Within DFT (PBEsol), AuSn2Sb (R3m, rhombohedral) is found to have a resistivity times mean free path, ρλ (mean over directions) of 10.34 10⁻¹⁶ Ω m², a resistivity times mean free path, ρλ (in the basal plane) of 14.76 10⁻¹⁶ Ω m², a resistivity times mean free path, ρλ (along c) of 6.464 10⁻¹⁶ Ω m², a Poisson's ratio (Hill average) of 0.399, a longitudinal speed of sound in a polycrystal of 3.081 km/s and a transverse speed of sound in a polycrystal of 1.265 km/s.
CaLaPtCu (P3m1) was studied in DFT (PBEsol), where its resistivity times mean free path, ρλ (mean over directions) equals 21.30 10⁻¹⁶ Ω m², its resistivity times mean free path, ρλ (in the basal plane) equals 26.31 10⁻¹⁶ Ω m², its resistivity times mean free path, ρλ (along c) equals 15.43 10⁻¹⁶ Ω m², its Poisson's ratio (Hill average) equals 0.344, its longitudinal speed of sound in a polycrystal equals 3.605 km/s and its transverse speed of sound in a polycrystal equals 1.758 km/s.
Within r2SCAN meta-GGA, SrLaAgAl (F-43m, cubic) (remark: doubtful) is found to have a resistivity times mean free path, ρλ (mean over directions) of 16.06 10⁻¹⁶ Ω m².
Within DFT (PBEsol), TiAgCu (I4mm, tetragonal) is found to have a resistivity times mean free path, ρλ (mean over directions) of 19.79 10⁻¹⁶ Ω m², a resistivity times mean free path, ρλ (in the basal plane) of 16.89 10⁻¹⁶ Ω m² and a resistivity times mean free path, ρλ (along c) of 30.17 10⁻¹⁶ Ω m².
Within DFT (PBEsol), Y2PtTe (R-3m) is found to have a resistivity times mean free path, ρλ (mean over directions) of 22.30 10⁻¹⁶ Ω m², a resistivity times mean free path, ρλ (in the basal plane) of 25.36 10⁻¹⁶ Ω m², a resistivity times mean free path, ρλ (along c) of 17.97 10⁻¹⁶ Ω m², a Poisson's ratio (Hill average) of 0.314, a longitudinal speed of sound in a polycrystal of 3.787 km/s and a transverse speed of sound in a polycrystal of 1.972 km/s.
HfIr2In (I4/mmm, tetragonal) was studied in DFT (PBEsol), where its resistivity times mean free path, ρλ (mean over directions) equals 15.79 10⁻¹⁶ Ω m², its resistivity times mean free path, ρλ (in the basal plane) equals 69.37 10⁻¹⁶ Ω m², its resistivity times mean free path, ρλ (along c) equals 6.205 10⁻¹⁶ Ω m², its Poisson's ratio (Hill average) equals 0.298, its longitudinal speed of sound in a polycrystal equals 4.623 km/s and its transverse speed of sound in a polycrystal equals 2.480 km/s.
Ge3C (P3m1, trigonal) (-2.4% biaxial strain in the (10-10) plane) was studied in r2SCAN meta-GGA (remark: doubtful), where its resistivity times mean free path, ρλ (mean over directions) equals 43.80 10⁻¹⁶ Ω m².
TaPt (P4/nmm) was studied in DFT (PBEsol), where its resistivity times mean free path, ρλ (mean over directions) equals 12.21 10⁻¹⁶ Ω m², its resistivity times mean free path, ρλ (in the basal plane) equals 10.32 10⁻¹⁶ Ω m², its resistivity times mean free path, ρλ (along c) equals 19.24 10⁻¹⁶ Ω m² and its Poisson's ratio (Hill average) equals 0.343.
WPtAl2 (P4/mmm) was studied in DFT (PBEsol), where its resistivity times mean free path, ρλ (mean over directions) equals 8.787 10⁻¹⁶ Ω m², its resistivity times mean free path, ρλ (in the basal plane) equals 9.686 10⁻¹⁶ Ω m², its resistivity times mean free path, ρλ (along c) equals 7.411 10⁻¹⁶ Ω m², its Poisson's ratio (Hill average) equals 0.314, its longitudinal speed of sound in a polycrystal equals 5.068 km/s and its transverse speed of sound in a polycrystal equals 2.639 km/s.
Nb2WMo (P4/mmm) was studied in DFT (PBEsol), where its resistivity times mean free path, ρλ (mean over directions) equals 6.735 10⁻¹⁶ Ω m², its resistivity times mean free path, ρλ (in the basal plane) equals 6.667 10⁻¹⁶ Ω m², its resistivity times mean free path, ρλ (along c) equals 6.874 10⁻¹⁶ Ω m², its Poisson's ratio (Hill average) equals 0.340, its longitudinal speed of sound in a polycrystal equals 5.497 km/s and its transverse speed of sound in a polycrystal equals 2.704 km/s.
Pt2AgCu (P4mm) was studied in DFT (PBEsol), where its resistivity times mean free path, ρλ (mean over directions) equals 7.917 10⁻¹⁶ Ω m², its resistivity times mean free path, ρλ (in the basal plane) equals 6.405 10⁻¹⁶ Ω m², its resistivity times mean free path, ρλ (along c) equals 14.99 10⁻¹⁶ Ω m², its Poisson's ratio (Hill average) equals 0.348, its longitudinal speed of sound in a polycrystal equals 4.273 km/s and its transverse speed of sound in a polycrystal equals 2.060 km/s.
Within DFT (PBEsol), MoPtCu (P-6m2, hexagonal) is found to have a resistivity times mean free path, ρλ (mean over directions) of 11.76 10⁻¹⁶ Ω m², a resistivity times mean free path, ρλ (in the basal plane) of 15.92 10⁻¹⁶ Ω m², a resistivity times mean free path, ρλ (along c) of 7.731 10⁻¹⁶ Ω m², a Poisson's ratio (Hill average) of 0.313, a longitudinal speed of sound in a polycrystal of 5.398 km/s and a transverse speed of sound in a polycrystal of 2.817 km/s.
Within DFT (PBEsol), VRuGa (I4mm, tetragonal) is found to have a resistivity times mean free path, ρλ (mean over directions) of 15.87 10⁻¹⁶ Ω m², a resistivity times mean free path, ρλ (in the basal plane) of 14.23 10⁻¹⁶ Ω m², a resistivity times mean free path, ρλ (along c) of 20.63 10⁻¹⁶ Ω m², a Poisson's ratio (Hill average) of 0.303, a longitudinal speed of sound in a polycrystal of 6.109 km/s and a transverse speed of sound in a polycrystal of 3.248 km/s.
Within DFT (PBEsol), Sc2NO (R-3m, rhombohedral) is found to have a resistivity times mean free path, ρλ (mean over directions) of 10.66 10⁻¹⁶ Ω m², a resistivity times mean free path, ρλ (in the basal plane) of 9.930 10⁻¹⁶ Ω m², a resistivity times mean free path, ρλ (along c) of 12.50 10⁻¹⁶ Ω m², a Poisson's ratio (Hill average) of 0.209, a longitudinal speed of sound in a polycrystal of 9.291 km/s and a transverse speed of sound in a polycrystal of 5.633 km/s.
ScHfN (P3m1, trigonal) was studied in DFT (PBEsol), where its resistivity times mean free path, ρλ (mean over directions) equals 16.25 10⁻¹⁶ Ω m², its resistivity times mean free path, ρλ (in the basal plane) equals 14.48 10⁻¹⁶ Ω m², its resistivity times mean free path, ρλ (along c) equals 21.54 10⁻¹⁶ Ω m² and its Poisson's ratio (Hill average) equals 0.362.
Within DFT (PBEsol), SrPdP (P-6m2, hexagonal) is found to have a resistivity times mean free path, ρλ (mean over directions) of 15.07 10⁻¹⁶ Ω m², a resistivity times mean free path, ρλ (in the basal plane) of 10.87 10⁻¹⁶ Ω m², a resistivity times mean free path, ρλ (along c) of 66.47 10⁻¹⁶ Ω m², a Poisson's ratio (Hill average) of 0.313, a longitudinal speed of sound in a polycrystal of 4.730 km/s and a transverse speed of sound in a polycrystal of 2.466 km/s.
Within DFT (PBEsol), SrLaAgIn (F-43m) (remark: doubtful) is found to have a resistivity times mean free path, ρλ (mean over directions) of 15.87 10⁻¹⁶ Ω m².
Within DFT (PBEsol), TiNbMoAl (P4mm) is found to have a resistivity times mean free path, ρλ (mean over directions) of 23.43 10⁻¹⁶ Ω m², a resistivity times mean free path, ρλ (in the basal plane) of 21.95 10⁻¹⁶ Ω m², a resistivity times mean free path, ρλ (along c) of 27.07 10⁻¹⁶ Ω m², a Poisson's ratio (Hill average) of 0.300, a longitudinal speed of sound in a polycrystal of 6.222 km/s and a transverse speed of sound in a polycrystal of 3.328 km/s.
Hf2InN (R-3m, rhombohedral) was studied in DFT (PBEsol), where its resistivity times mean free path, ρλ (mean over directions) equals 17.34 10⁻¹⁶ Ω m², its resistivity times mean free path, ρλ (in the basal plane) equals 17.35 10⁻¹⁶ Ω m², its resistivity times mean free path, ρλ (along c) equals 17.33 10⁻¹⁶ Ω m², its Poisson's ratio (Hill average) equals 0.267, its longitudinal speed of sound in a polycrystal equals 4.658 km/s and its transverse speed of sound in a polycrystal equals 2.625 km/s.
Within DFT (PBEsol), SrIrZn2 (R3m, rhombohedral) is found to have a resistivity times mean free path, ρλ (mean over directions) of 18.30 10⁻¹⁶ Ω m², a resistivity times mean free path, ρλ (in the basal plane) of 15.22 10⁻¹⁶ Ω m², a resistivity times mean free path, ρλ (along c) of 30.71 10⁻¹⁶ Ω m², a Poisson's ratio (Hill average) of 0.331, a longitudinal speed of sound in a polycrystal of 3.604 km/s and a transverse speed of sound in a polycrystal of 1.812 km/s.
Within DFT (PBEsol), Y2ScAg (P4mm) is found to have a resistivity times mean free path, ρλ (mean over directions) of 13.58 10⁻¹⁶ Ω m², a resistivity times mean free path, ρλ (in the basal plane) of 11.07 10⁻¹⁶ Ω m², a resistivity times mean free path, ρλ (along c) of 24.81 10⁻¹⁶ Ω m², a Poisson's ratio (Hill average) of 0.315, a longitudinal speed of sound in a polycrystal of 3.970 km/s and a transverse speed of sound in a polycrystal of 2.062 km/s.
W2Cu3Zn (P4/mmm, tetragonal) was studied in DFT (PBEsol) (remark: doubtful: two programs disagree under PBEsol), where its resistivity times mean free path, ρλ (mean over directions) equals 8.622 10⁻¹⁶ Ω m² and its resistivity times mean free path, ρλ (along c) equals 15.90 10⁻¹⁶ Ω m².
Within DFT (PBEsol), Ti2V (P-3m1, trigonal) is found to have a resistivity times mean free path, ρλ (mean over directions) of 5.869 10⁻¹⁶ Ω m², a resistivity times mean free path, ρλ (in the basal plane) of 6.207 10⁻¹⁶ Ω m², a resistivity times mean free path, ρλ (along c) of 5.291 10⁻¹⁶ Ω m², a Poisson's ratio (Hill average) of 0.395, a longitudinal speed of sound in a polycrystal of 5.730 km/s and a transverse speed of sound in a polycrystal of 2.384 km/s.
Within DFT (PBEsol), TiVN (P3m1, trigonal) is found to have a resistivity times mean free path, ρλ (mean over directions) of 27.00 10⁻¹⁶ Ω m², a resistivity times mean free path, ρλ (in the basal plane) of 29.70 10⁻¹⁶ Ω m², a resistivity times mean free path, ρλ (along c) of 22.85 10⁻¹⁶ Ω m², a Poisson's ratio (Hill average) of 0.266, a longitudinal speed of sound in a polycrystal of 8.361 km/s and a transverse speed of sound in a polycrystal of 4.721 km/s.
WNi2Cu (P4/mmm, tetragonal) was studied in DFT (PBEsol), where its resistivity times mean free path, ρλ (mean over directions) equals 8.908 10⁻¹⁶ Ω m², its resistivity times mean free path, ρλ (in the basal plane) equals 8.371 10⁻¹⁶ Ω m², its resistivity times mean free path, ρλ (along c) equals 10.22 10⁻¹⁶ Ω m², its Poisson's ratio (Hill average) equals 0.318, its longitudinal speed of sound in a polycrystal equals 5.315 km/s and its transverse speed of sound in a polycrystal equals 2.744 km/s.
SrCa2Al (P4/mmm) was studied in DFT (PBEsol), where its resistivity times mean free path, ρλ (mean over directions) equals 16.59 10⁻¹⁶ Ω m², its resistivity times mean free path, ρλ (in the basal plane) equals 18.77 10⁻¹⁶ Ω m², its resistivity times mean free path, ρλ (along c) equals 13.47 10⁻¹⁶ Ω m², its Poisson's ratio (Hill average) equals 0.222, its longitudinal speed of sound in a polycrystal equals 4.281 km/s and its transverse speed of sound in a polycrystal equals 2.558 km/s.
Within DFT (PBEsol), TaNbMoAl (P4mm, tetragonal) is found to have a resistivity times mean free path, ρλ (mean over directions) of 12.93 10⁻¹⁶ Ω m², a resistivity times mean free path, ρλ (in the basal plane) of 11.46 10⁻¹⁶ Ω m², a resistivity times mean free path, ρλ (along c) of 17.36 10⁻¹⁶ Ω m², a Poisson's ratio (Hill average) of 0.322, a longitudinal speed of sound in a polycrystal of 5.425 km/s and a transverse speed of sound in a polycrystal of 2.779 km/s.
Within DFT (PBEsol), Y2AgSn (P4/mmm) is found to have a resistivity times mean free path, ρλ (mean over directions) of 14.63 10⁻¹⁶ Ω m², a resistivity times mean free path, ρλ (in the basal plane) of 13.28 10⁻¹⁶ Ω m², a resistivity times mean free path, ρλ (along c) of 18.37 10⁻¹⁶ Ω m², a Poisson's ratio (Hill average) of 0.344, a longitudinal speed of sound in a polycrystal of 3.900 km/s and a transverse speed of sound in a polycrystal of 1.900 km/s.
VPd2Zn (P4/mmm, tetragonal) was studied in DFT (PBEsol), where its resistivity times mean free path, ρλ (mean over directions) equals 10.11 10⁻¹⁶ Ω m², its resistivity times mean free path, ρλ (in the basal plane) equals 10.09 10⁻¹⁶ Ω m², its resistivity times mean free path, ρλ (along c) equals 10.14 10⁻¹⁶ Ω m², its Poisson's ratio (Hill average) equals 0.303, its longitudinal speed of sound in a polycrystal equals 5.541 km/s and its transverse speed of sound in a polycrystal equals 2.943 km/s.
La2YSn (P4/mmm) was studied in DFT (PBEsol), where its resistivity times mean free path, ρλ (mean over directions) equals 13.71 10⁻¹⁶ Ω m², its resistivity times mean free path, ρλ (in the basal plane) equals 13.84 10⁻¹⁶ Ω m², its resistivity times mean free path, ρλ (along c) equals 13.47 10⁻¹⁶ Ω m², its Poisson's ratio (Hill average) equals 0.245, its longitudinal speed of sound in a polycrystal equals 3.610 km/s and its transverse speed of sound in a polycrystal equals 2.097 km/s.
ScPt2In (P4/mmm, tetragonal) was studied in DFT (PBEsol), where its resistivity times mean free path, ρλ (mean over directions) equals 12.86 10⁻¹⁶ Ω m², its resistivity times mean free path, ρλ (in the basal plane) equals 8.954 10⁻¹⁶ Ω m², its resistivity times mean free path, ρλ (along c) equals 101.6 10⁻¹⁶ Ω m² and its Poisson's ratio (Hill average) equals 0.359.
CsCl-type YIr was studied in r²SCAN+rVV10, where its resistivity times mean free path, ρλ (mean over directions) equals 22.16 10⁻¹⁶ Ω m².